compound; symmetry; case; functional; remark; result
amorphous InGaZnO4 with 6.9 OH per nm²; -; "O atom (in C6H15O3Ti; bonded to H and Ti; accepting an H bond from O) of the adsorbed product of the step O-Ti(OiPr)3* + H2O → O-Ti(OH)(OiPr)2* + iPrOH (earlier: Ti(OiPr)4 binds at O-H and loses OiPr as iPrOH), coverage 0.86 per nm²"; PBEsol ΔSCF on r²SCAN+rVV10 geometries; "not checked against measurements; one small patch, and a learned potential made the glass; the surface is metastable, as it has a lower form; the product may have lower forms"; XPS chemical shift of O 1s vs. O bonded to 2 H in H2O(g) -4.05 eV
clean Pt(111); -; "O atom (in CO; bonded to C; one of 2 alike) of the adsorbed product of the step Co(C5H5)(CO)* → Co(C5H5)* + CO* (earlier: CoCp(CO)2 dissociates at its bond to CO), at a coverage of 0.94/nm²"; PBEsol ΔSCF on r²SCAN+rVV10 geometries; "not checked against measurements; the program warned about the relaxation's electronic state; the product may have lower forms"; ΔEB(O 1s) + Φ(adsorbate-free surface), relative to gaseous (C5H5)Co(CO)2, O bonded to C -2.74 eV
indium gallium oxide (amorphous, 1 In per 5 Ga); -; O atom (neighbours Ga at 1.84 Å (which has 4 O), Ga at 1.85 Å (4 O), In at 2.19 Å (6 O)), quenched structure 8, no defects; HSE06 ΔSCF on r²SCAN geometries; "not checked against measurements; a learned potential made the glass"; O 1s core-level shift (CLS) from the mean O binding energy in the pristine film -0.03 eV
(0001) GaN capped with Al2O3; -; "O atom (bonded to 2 Al at 1.85 to 1.90 Å and 1 Ga at 1.92 Å; 4.5 Å from the defect's centre; 0.8 Å into the amorphous Al2O3 from the interface at the Ga face (0001) of GaN) at an N vacancy (charge +1; 1.5 Å into the GaN from the interface at the Ga face (0001) of GaN) in a stack"; HSE06 ΔSCF; "atoms' shifts narrowly missed their lab check; one small model of the interface; the glass has partly ordered; includes a wider rearrangement of the stack; atoms move off their sites"; O 1s binding energy shift relative to the average inside the defect-free amorphous Al2O3 -0.89 eV
indium zinc oxide (amorphous, 1 In per 2 Zn); -; "O atom (of a hydroxyl; neighbours Zn at 2.01 Å (which has 5 O), In at 2.16 Å (6 O); H at 0.971 Å; 0.97 Å from the defect) at interstitial H (charge -1; as a hydroxyl; nearest metals Zn at 2.2 Å, In at 2.5 Å, Zn at 2.5 Å, Zn at 2.6 Å and Zn at 2.7 Å)"; HSE06 ΔSCF on r²SCAN geometries; "a learned potential made the glass; it may ionize in a larger cell; metals trap two of the electrons, and in HSE06 such forms are almost never as stable as charge +1; includes a lasting rearrangement of the glass; without the cell's charged background, about 0.2 eV higher per unit of positive charge"; O 1s core-level shift (CLS) from the mean O binding energy in the pristine film 0.75 eV
non-crystalline Al2O3 on (001)-oriented In2O3 in the bixbyite structure; -; "O atom (bonded to 2 Al at 1.85 to 2.01 Å and 2 In at 2.24 to 2.37 Å; 1.9 Å from the defect's centre; 0.4 Å into the amorphous Al2O3 from the interface) at an O vacancy (charge +2; 0.1 Å into the amorphous Al2O3 from the interface) in a stack"; r²SCAN ΔSCF on HSE06 geometries; "atoms' shifts narrowly missed their lab check; one small model of the interface; includes a wider rearrangement of the stack"; O 1s binding energy shift with respect to the same atom without the defect 1.92 eV
periclase (MgO); -; magnesium-site aluminum next to magnesium-site gallium, charge 0, atom: O with 1 Al at 1.93 Å, 4 Mg at 1.97 to 2.34 Å and 1 Ga at 2.34 Å, 1.9 Å from the defect; PBEsol ΔSCF on r²SCAN geometries; such values missed their lab check; O 1s core-level shift relative to the perfect crystal -0.38 eV
tetragonal TiSrO3; I4/mcm; titanium-site aluminum next to a hydrogen interstitial, charge 0, atom: O with 1 H at 0.97 Å, 1 Al at 1.95 Å, 1 Ti at 2.23 Å and 4 Sr at 2.65 to 3.00 Å, 1.0 Å from the defect; PBEsol ΔSCF on r²SCAN geometries; such values missed their lab check; "O 1s XPS chemical shift vs. the equivalent site in the defect-free crystal 2.04 eV; O 1s core-level binding energy shift relative to the average over O sites in the perfect crystal 2.05 eV"
amorphous In-Zn oxide (In:Zn = 2:1); -; O atom (neighbours Zn at 1.86 Å (which has 4 O), In at 2.09 Å (5 O), In at 2.09 Å (6 O)), defect-free, quenched sample 6; LAK ΔSCF on r²SCAN geometries; "not checked against measurements; a learned potential made the glass"; O 1s core-level shift (CLS) from the mean O binding energy in the pristine film -0.07 eV
sinoite (Si2N2O); -; antisite nitrogen on the oxygen sublattice next to antisite nitrogen on the oxygen sublattice, charge +2, atom: O with 2 Si at 1.63 Å, 3.3 Å from the defect; PBEsol ΔSCF on r²SCAN geometries; such values missed their lab check; O 1s core-level shift relative to the perfect crystal 1.12 eV
a-SiO2-coated a-InGaZnO4; -; "O atom (bonded to 1 N at 1.37 Å and 2 Ga at 2.00 to 2.03 Å; bonded to the added N; 2.6 Å into the amorphous InGaZnO4 from the interface) at an O vacancy with 2 N in place of 2 O beside it (charge +5; spin moment 1 μB; 1.4 Å into the amorphous InGaZnO4 from the interface) in a stack"; HSE06 ΔSCF; "atoms' shifts narrowly missed their lab check; one small model of the interface; the mean of any spin-split line; includes a wider rearrangement of the stack; an unsure alignment; atoms move off their sites; the defect has rebonded away from its first site"; O 1s binding energy shift with respect to the same atom without the defect 3.35 eV
NH2/NH-terminated β-Si3N4(0001) with 6.0 NH2 nm⁻² and 6.0 NH nm⁻²; -; "O atom (in a molecule with no bond to the surface; bonded to C; accepting an H bond from N) of intact adsorbed EtCOOH, at a coverage of 0.67/nm²"; PBEsol ΔSCF on r²SCAN+rVV10 geometries; not checked against measurements; core-level O 1s binding-energy shift relative to O bonded to C in gaseous EtCOOH -2.41 eV
amorphous indium gallium zinc oxide with an atomic ratio of In:Ga:Zn = 2:1:1; -; "O atom (neighbours Ga at 1.88 Å (which has 3 O), In at 2.10 Å (5 O), In at 2.15 Å (5 O); 3.01 Å from the defect) at an O vacancy with one H 2.3 Å away (charge -1; as H on metal; the missing O was bonded to 1 In and 2 Ga; the metals nearest to the vacant site are Ga at 1.7 Å, In at 1.7 Å, Ga at 2.2 Å, Zn at 3.2 Å and In at 3.2 Å)"; LAK ΔSCF on r²SCAN geometries; "not checked against measurements; a learned potential made the glass; it may ionize in a larger cell; metals trap two of the electrons, and in HSE06 such forms are almost never as stable as charge +1; without the cell's charged background, about 0.2 eV higher per unit of positive charge"; O 1s core-level shift (CLS) from the mean O binding energy in the pristine film -0.26 eV
a-HfO2 on monolayer WSe2; -; "O atom (bonded to 4 Hf at 2.11 to 2.27 Å; 2.6 Å from the defect's centre; 5.0 Å into the amorphous HfO2 from the interface) at an O vacancy (charge 0; 6.4 Å into the amorphous HfO2 from the interface) in a stack"; HSE06 ΔSCF on HSE06+D3(BJ) geometries; "atoms' shifts narrowly missed their lab check; one small model of the interface"; O 1s binding energy shift with respect to the same atom without the defect -0.08 eV
(110)Si/SiO2 structure; -; "O atom (bonded to 2 Si at 1.61 to 1.62 Å with an angle of 138°; 2.2 Å from the defect's centre; 1.8 Å into the amorphous SiO2 from the interface) at a Si dangling bond (backed by two O and one Si) with added Cl (charge 0; 1.8 Å into the amorphous SiO2 from the interface) in a stack"; HSE06 ΔSCF; "atoms' shifts narrowly missed their lab check; one small model of the interface"; O 1s binding energy shift with respect to the same atom without the defect 0.19 eV
amorphous indium gallium zinc oxide with an atomic ratio of In:Ga:Zn = 1:4:1; -; "O atom (neighbours Ga at 1.86 Å (which has 4 O), Ga at 1.94 Å (5 O), Zn at 2.05 Å (4 O), Zn at 2.17 Å (4 O); 2.48 Å from the defect) at an O vacancy holding one H (charge -1; as H on metal; the missing O was bonded to 3 Ga and 1 Zn; nearest metals Ga at 1.5 Å, Ga at 1.8 Å, Zn at 2.2 Å, Ga at 2.4 Å and Zn at 3.4 Å)"; HSE06 ΔSCF on r²SCAN geometries; "not checked against measurements; a learned potential made the glass; it may ionize in a larger cell; metals trap two of the electrons, and in HSE06 such forms are almost never as stable as charge +1; without the cell's charged background, about 0.2 eV higher per unit of positive charge"; O 1s core-level shift (CLS) from the mean O binding energy in the pristine film -0.16 eV
indium gallium oxide (amorphous, 1 In per 1 Ga); -; "O atom (neighbours Ga at 1.83 Å (which has 4 O), Ga at 1.86 Å (5 O), Ga at 2.05 Å (5 O); H at 2.28 Å; 2.28 Å from the defect) at interstitial H (charge -1; as H on metal; nearest metals Ga at 1.5 Å, Ga at 1.7 Å, Ga at 2.9 Å, In at 3.0 Å and In at 3.3 Å)"; LAK ΔSCF on r²SCAN geometries; "not checked against measurements; a learned potential made the glass; usually not the lowest form at this charge; without the cell's charged background, about 0.2 eV higher per unit of positive charge"; O 1s core-level shift (CLS) from the mean O binding energy in the pristine film 0.02 eV
amorphous In-Ga-Zn oxide (In:Ga:Zn = 1:1:2); -; random atom, defect-free; r²SCAN ΔSCF; "not checked against measurements; a learned potential made the glass"; "avg. ΔBE(O 1s) (64 sites, vs. mean O BE of the defect-free film) -0.04 eV; XPS binding-energy shift of O 1s from the oxygen average in the defect-free film (lowest value among 64 sites) -1.00 eV; XPS binding-energy shift of O 1s from the oxygen average in the defect-free film (highest value among 64 sites) 1.47 eV; intersite spread in the chemical shift of the O 1s photoelectron binding energy (1σ, 64 sites) 0.43 eV; O 1s core-level binding energy shift relative to the O average in the defect-free film, averaged over the 5 sites bonded to 2 Ga and 1 Zn 0.34 eV"
bare C54-TiSi2(001); -; "O atom (in C6MoO5; bonded to C; one of 4 alike) of reacted Mo(CO)6 (split into C6MoO5 (on Si and Ti) and O (on Si and Ti)), coverage 0.64 per nm²"; PBEsol ΔSCF on r²SCAN+rVV10 geometries; "not checked against measurements; the thin slab distorts; the surface is metastable, as it has a lower form; other products may be lower"; O 1s XPS chemical shift (work function of the adsorbate-free surface added) from O bound to C in gas-phase molybdenum hexacarbonyl -3.40 eV
amorphous In2O3; -; O atom (neighbours In at 2.17 Å (which has 6 O), In at 2.18 Å (6 O), In at 2.29 Å (6 O), In at 2.37 Å (6 O)), defect-free, quenched sample 5; r²SCAN ΔSCF; "not checked against measurements; a learned potential made the glass"; O 1s core-level shift (CLS) from the mean O binding energy in the pristine film -0.59 eV
monoclinic ZrO2; P21/c; La on Zr's site next to interstitial F, charge -2, atom: O with 3 Zr at 2.01 to 2.89 Å, 1 La at 2.37 Å, 1 F at 2.40 Å and 1 O at 2.41 Å, 2.4 Å from the defect; r²SCAN ΔSCF; such values missed their lab check; "O 1s XPS chemical shift vs. the equivalent site in the defect-free crystal -0.97 eV; O 1s core-level binding energy shift relative to the average over O sites in the perfect crystal -1.19 eV; initial-state contribution to the O 1s core-level shift relative to the same site in the perfect crystal -0.90 eV; screening contribution to the O 1s binding-energy shift with respect to the corresponding site in the pristine crystal -0.07 eV"
α-cristobalite SiO2(101) slab with single (Q3) silanols at a coverage of 4.9 nm⁻²; -; "O atom (in C3H9O2Si; bonded to C and Si; accepting an H bond from O; one of 2 alike) of the adsorbed product of the step O-H* + SiMe(OMe)3 → O-SiMe(OMe)2* + MeOH, at a coverage of 0.61/nm²"; PBEsol ΔSCF on r²SCAN+rVV10 geometries; "not checked against measurements; the product may have lower forms"; core-level O 1s binding-energy shift (relative to O bonded to C and Si in gaseous SiMe(OMe)3) 0.56 eV
Hf0.5Zr0.5O2 (orthorhombic, (100) orientation) on SiO2 (amorphous); -; "O atom (bonded to 2 Zr at 2.12 to 2.29 Å and 2 Hf at 2.16 to 2.18 Å; 2.5 Å from the defect's centre; 5.2 Å into the orthorhombic Hf0.5Zr0.5O2 from the interface) at an O vacancy (charge 0; 4.5 Å into the orthorhombic Hf0.5Zr0.5O2 from the interface) in a stack"; HSE06 ΔSCF; "atoms' shifts narrowly missed their lab check; one small model of the interface; the alloy is an ordered stand-in"; O 1s binding energy shift with respect to the same atom without the defect 0.00 eV
indium gallium oxide (amorphous, 2 In per 1 Ga); -; "O atom (neighbours Ga at 1.99 Å (which has 4 O), In at 2.16 Å (5 O), In at 2.20 Å (5 O), In at 2.28 Å (4 O); 3.99 Å from the defect) at an O vacancy (charge 0; the missing O was bonded to 3 In; nearest metals In at 1.7 Å, In at 2.0 Å, In at 2.2 Å, In at 3.2 Å and In at 3.3 Å)"; HSE06 ΔSCF on r²SCAN geometries; "not checked against measurements; a learned potential made the glass"; O 1s core-level shift (CLS) from the mean O binding energy in the pristine film 0.54 eV
a-Al2O3-coated a-InGaZn4O7; -; "O atom (bonded to 3 Zn at 1.88 to 2.00 Å and 1 Sn at 2.24 Å; bonded to the added Sn; 6.1 Å into the amorphous InGaZn4O7 from the other interface) at Sn on Zn's site with added H (charge +1; 6.2 Å into the amorphous InGaZn4O7 from the interface) in a stack"; HSE06 ΔSCF; "atoms' shifts narrowly missed their lab check; one small model of the interface; includes a wider rearrangement of the stack"; O 1s binding energy shift with respect to the same atom without the defect 0.21 eV
a-HfO2-coated a-Al2O3; -; "O atom (bonded to 3 Al at 1.80 to 1.86 Å; 4.1 Å from the defect's centre; 2.8 Å into the amorphous Al2O3 from the interface) at interstitial H (charge -1; 0.1 Å into the amorphous HfO2 from the interface) in a stack"; HSE06 ΔSCF; "atoms' shifts narrowly missed their lab check; one small model of the interface; includes a wider rearrangement of the stack"; O 1s binding energy shift relative to the average inside the defect-free amorphous Al2O3 -0.32 eV
clean Cu(100); -; O atom (bonded to 4 Cu of the surface) of adsorbed atomic O, at a coverage of 0.99/nm²; r²SCAN ΔSCF on r²SCAN+rVV10 geometries; not checked against measurements; "O 1s BE shift from O with 2 bonded H neighbors in H2O vapor (WF of the adsorbate-free surface added) -6.06 eV; initial-state O 1s binding energy shift (vs. O bound to 2 H in gaseous H2O, work function of the adsorbate-free surface added) 0.33 eV; final-state (FS) term of the O 1s CLS (ref. O bound to 2 H in H2O gas, adsorbate-free surface WF added) -6.39 eV"
clean (0001) surface of hexagonal La2O3; -; O atom (bonded to H and C, and to 2 La of the surface) of intact adsorbed HCOOH, at a coverage of 0.83/nm²; HSE06 ΔSCF on r²SCAN+rVV10 geometries; "its lab check passed, but had no case like this; the substrate's O line converged slowly; at best metastable, as a reacted form is lower; a bond of the surface opens; a little less sure, as it converged slowly"; binding energy offset of the oxygen 1s photoemission peak from the substrate's own peak 3.92 eV
hydroxylated monoclinic HfO2(-111), with 2.3 terminal OH and 2.3 bridging OH per nm²; -; "O atom (in C4H13N2OSn; bonded to H and Sn, and to Hf of the surface) of the adsorbed product of the step O-Sn(NMe2)3* + H2O → O-Sn(NMe2)2(OH)* + HNMe2 (earlier: Sn(NMe2)4 binds at O-H and loses NMe2 as HNMe2), coverage 0.76 per nm²"; PBEsol ΔSCF on r²SCAN+rVV10 geometries; "not checked against measurements; the product may have lower forms"; XPS chemical shift of O 1s vs. O bonded to 2 H in H2O(g) -2.53 eV
hafnon (HfSiO4); -; antisite silicon on the hafnium sublattice next to hafnium-site titanium, charge 0, atom: O with 2 Si at 1.65 to 1.72 Å and 1 Ti at 2.69 Å, 1.7 Å from the defect; r²SCAN ΔSCF; such values missed their lab check; "O 1s core-level shift relative to the perfect crystal 0.41 eV; initial-state component of the oxygen 1s XPS chemical shift, referenced to the defect-free host 0.28 eV; core-hole screening component of the oxygen 1s XPS chemical shift vs. the defect-free crystal 0.13 eV"
HfO2/SiO2 on Si(110); -; "O atom (bonded to 3 Hf at 2.03 to 2.29 Å; 2.4 Å from the defect's centre; 3.2 Å into the amorphous HfO2 from the SiO2/HfO2 interface nearest the channel's upper face) at an O vacancy (charge 0; 2.9 Å into the amorphous HfO2 from the SiO2/HfO2 interface nearest the channel's upper face) in a stack"; r²SCAN ΔSCF on HSE06 geometries; "atoms' shifts narrowly missed their lab check; one small model of the interface; not converged with the cell's size"; O 1s binding energy shift with respect to the same atom without the defect -0.10 eV
cation-terminated In0.5Ga0.5As(001) capped with Al2O3; -; "O atom (bonded to 3 Al at 1.77 to 1.80 Å; 2.3 Å from the defect's centre; 2.7 Å into the amorphous Al2O3 from the interface) at an O vacancy (charge 0; 1.7 Å into the amorphous Al2O3 from the interface) in a stack"; PBEsol ΔSCF on HSE06 geometries; "atoms' shifts narrowly missed their lab check; one small model of the interface; the alloy is an ordered stand-in; includes a wider rearrangement of the stack; its carriers may lie in a trap of the stack's own"; "O 1s binding energy shift relative to the average inside the defect-free amorphous Al2O3 0.81 eV; ΔE_init(O 1s) relative to the mean binding energy inside defect-free a-Al2O3 0.86 eV; O 1s binding energy shift arising from final-state effects, relative to the average line inside the amorphous Al2O3 in the absence of the defect -0.05 eV"